Calculated properties

crystal  space group  system  theory  remark  result
HfSTe  -  substitutional Cl on the Te site in a sheet, 1 in every 12 substituted  PBE  doubtful: it includes the strain energy of another functional's geometry  substitution energy E<sub>sub</sub> -1.06 eV
PdNiSi<sub>2</sub>  Pmn2<sub>1</sub>, no. 31  neutral Si on the Pd site, supercell of 32 atoms  PBEsol  -  N(E) within ~0.4 eV of E<sub>F</sub> 0.341 states/eV per atom
Ga<sub>2</sub>AlSb<sub>3</sub>  P3m1, no. 156  (11-20) slab, 4.4 Å thick layer  LDA  -  EA 3.83 eV
MgCdZnO<sub>3</sub>  Cm, no. 8  neutral H in an interstitial position, 36-atom supercell, elemental reference states  PBE  doubtful: it includes the strain energy of another functional's geometry  E<sub>f</sub> 0.90 eV
GaAlN2  P3m1  neutral Ga vacancy (site 2 of 2), 32-atom cell, from the pure elements  PBEsol  -  E<sub>f</sub> 7.42 eV
ordered In<sub>0.2</sub>Ga<sub>0.8</sub>As  Cm, no. 8  -  PBE  -  length of lattice vector a 7.165 Å; cell length b 4.137 Å; c lattice constant 17.08 Å
SrPd<sub>2</sub>As<sub>2</sub>  I4/mmm, no. 139  substitutional Ge on the As site, 1 in every 10 substituted  PET-OMAD-S (machine-learned potential)  -  substitution energy E<sub>sub</sub> -0.03 eV
Zr2CSe  R-3m  neutral Se-on-C antisite, 28-atom cell  PBEsol  -  mean radial shift ⟨Δr⟩ of the defect's first neighbours (negative if inward) 0.239 Å; maximum change in position of a host atom 0.250 Å